- γ′-Co₄N: PET-OMat-S (machine-learned potential) lowest zone-centre optic mode frequency (negative when imaginary) 105.0 cm-1
- trigonal HgCdMgTe₃ (space group P3m1): PET-OMat-S (machine-learned potential) lowest zone-centre optic mode frequency (negative when imaginary) 23.08 cm-1, average κL at room temperature 1.984 W/m-K, phonon thermal conductivity perpendicular to the c-axis at room temperature 2.290 W/m-K, lattice contribution to the c-axis thermal conductivity at room temperature 1.372 W/m-K, orientation-averaged phonon thermal conductivity at room temperature for isotopically pure material 2.004 W/m-K
- rhombohedral TaLi₇O₆ (space group R3), uniaxially strained by +2.4% along [0001]: DFT (r2SCAN) lowest zone-centre optic mode frequency (negative when imaginary) 189.7 cm-1, average ε∞ 3.236, direction-averaged n(0) 1.799, birefringence (ne − no) 0.058
- triclinic Sb₂SnSe₅ (space group P1), (001) in-plane biaxial strain of -0.8%: SevenNet-l3i5+D3(BJ) (machine-learned potential) lowest zone-centre optic mode frequency (negative when imaginary) 20.61 cm-1
- cubic AlCu₂Ti (space group F4̄3m), same cell size and shape as TiCu₂Ga: DFT (r2SCAN) lowest zone-centre optic mode frequency (negative when imaginary) 173.2 cm-1, λ 0.407, electron mean free path at room temperature 4.379 nm
- tetragonal Pd₅Rh (space group P4/mmm): hybrid DFT (HSE06) lowest zone-centre optic mode frequency (negative when imaginary) 62.08 cm-1
- CrB-type YGe: PET-OMat-S (machine-learned potential) lowest zone-centre optic mode frequency (negative when imaginary) 98.86 cm-1
- Ta4Mn (space group I4/m): hybrid DFT (HSE06) lowest zone-centre optic mode frequency (negative when imaginary) 116.8 cm-1